Within r2SCAN+rVV10, the monoclinic Cs3SbS4·H2O (010) surface (No. 14) (terminated by half a layer of S over Cs, Cs, H, Cs, HO, 3 S, Sb, Sb, 3 S, HO, Cs, H, Cs, Cs and 2 S) is found to have an outward displacement of the outermost S atoms relative to the slab centre of -0.08 Å.

Within r²SCAN, the (110) surface of Sr5Pd2In (I4/mcm) (ending in Sr4Pd2 over Pd) is found to have a work function of 2.73 eV.